PBE0-D3(BJ) on r2SCAN+rVV10 geometries predicts that the reaction Si-O + HF → Si-F + H-O of one molecule with one Si-O bond in Si32C16O48H32 model of organosilicate glass (SiCOH) in which one bridge in four is CH2 (at one 1.62 Å bond picked for a low transition state, with the attacked Si bonded to 3 O and 1 C, and the leaving O to 2 Si at an angle of 127° to the bond) (remark: the glass is a bond-switching model; the attacked bond doesn't fully break) has a calculated gap of the cell at Γ (at the transition state) of 7.16 eV and a calculated gap of the cell at Γ (in the product) of 7.07 eV.